Calculated properties

amorphous In67Ga14Zn11Al8 oxide by r²SCAN+rVV10 (remark: a learned potential made the glass) → harmonic heat capacity (500 K) 0.462 J/(g K), harmonic heat capacity (600 K) 0.476 J/(g K)
amorphous 35B<sub>2</sub>O<sub>3</sub>·57.1SiO<sub>2</sub>·7.9P<sub>2</sub>O<sub>5</sub> by r²SCAN+rVV10 (remark: a learned potential made the glass) → harmonic heat capacity (500 K) 1.06 J/(g K), harmonic heat capacity (600 K) 1.15 J/(g K)
a-C<sub>93</sub>H<sub>7</sub> (2.508 g/cm3) by r²SCAN+rVV10 (remark: a learned potential made the glass) → harmonic heat capacity (100 K) 0.104 J/(g K), harmonic heat capacity (150 K) 0.244 J/(g K), harmonic heat capacity (200 K) 0.411 J/(g K), harmonic heat capacity (250 K) 0.586 J/(g K), harmonic heat capacity (300 K) 0.757 J/(g K), harmonic heat capacity (400 K) 1.06 J/(g K)
amorphous Hf37La31Al25Ba7 oxide by r²SCAN+rVV10 (remark: a learned potential made the glass) → harmonic heat capacity (100 K) 0.149 J/(g K), harmonic heat capacity (150 K) 0.216 J/(g K), harmonic heat capacity (200 K) 0.267 J/(g K), harmonic heat capacity (250 K) 0.306 J/(g K), harmonic heat capacity (300 K) 0.334 J/(g K), harmonic heat capacity (400 K) 0.370 J/(g K)
amorphous 46.7HfO<sub>2</sub>·16.7La<sub>2</sub>O<sub>3</sub>·16.7Y<sub>2</sub>O<sub>3</sub>·20TiO<sub>2</sub> by r²SCAN+rVV10 (remark: a learned potential made the glass) → harmonic heat capacity (100 K) 0.153 J/(g K), harmonic heat capacity (150 K) 0.226 J/(g K), harmonic heat capacity (200 K) 0.281 J/(g K), harmonic heat capacity (250 K) 0.321 J/(g K), harmonic heat capacity (300 K) 0.349 J/(g K), harmonic heat capacity (400 K) 0.384 J/(g K)
Fe<sub>65</sub>Ni<sub>11</sub>B<sub>24</sub> amorphous alloy by r²SCAN (remark: a learned potential made the glass) → harmonic heat capacity (500 K) 0.516 J/(g K), harmonic heat capacity (600 K) 0.526 J/(g K)
amorphous 66.7HfO<sub>2</sub>·9.3Ta<sub>2</sub>O<sub>5</sub>·18.6ZrO<sub>2</sub>·5.5PbO by r²SCAN+rVV10 (remark: a learned potential made the glass) → harmonic heat capacity (500 K) 0.341 J/(g K), harmonic heat capacity (600 K) 0.352 J/(g K)
amorphous 60.8ZnO·17In<sub>2</sub>O<sub>3</sub>·22.2SiO<sub>2</sub> by r²SCAN+rVV10 (remark: a learned potential made the glass) → harmonic heat capacity (500 K) 0.549 J/(g K), harmonic heat capacity (600 K) 0.568 J/(g K)